Calculated properties

triclinic Ca5Ge3O11 in No. 2
functional: DFT (r2SCAN)
shear modulus: 33 GPa
Young's modulus: 88 GPa

cubic Co16FeGe7O32 in No. 215
functional: DFT (r2SCAN)
density: 5.86 g/cm³
energy above competing phases: 15 meV/atom
cohesive energy: 4.99 eV/atom
states at Fermi level: 0.25 per eV per atom

rhombohedral Er2Cu11Ga6 in No. 166, (10-11) surface, slab: large
functional: DFT (r2SCAN)
adsorption energy of H by r2SCAN: -0.56 eV
adsorption energy of S by r2SCAN: -2.06 eV
adsorption energy of H less that of S by r2SCAN: 1.50 eV

monoclinic AgAuSe in No. 12, (20-1) surface
functional: DFT (r2SCAN)
surface energy: 0.36 J/m²

orthorhombic Ag3AuIn in No. 62
functional: DFT (r2SCAN)
mean energy of a set of vacancies: 0.44 eV

Ag2Au5 in C2/c
functional: DFT (r2SCAN)
formation energy: -0.05 eV per atom

trigonal HfBi2 in No. 164, (0001) surface
functional: r2SCAN+D4
surface energy: 0.15 J/m²

tetragonal Mg4VO5 in No. 87
functional: hybrid DFT (HSE06)
computed least direct gap: 3.25 eV

cubic Nb6ReAu in No. 200, (100) surface
functional: DFT (r2SCAN)
remark: on the Nb side of (100), with the saddle 0.65 eV below the gas
barrier to splitting gaseous H2O in r2SCAN: 0.00 eV

Cu2MoBr6 in R-3
functional: r2SCAN+rVV10
exfoliation energy: 17.7 meV/Å²

rhombohedral Ga7Te10 in No. 155
functional: DFT (r2SCAN)
shear modulus: 16 GPa
Young's modulus: 37 GPa

wurtzite ZnS in P63mc
functional: DD-RSH-CAM with spin-orbit coupling
computed band gap: 4.12 eV
experiment: band gap = 3.91 eV (2H, 2 K, gap at Gamma)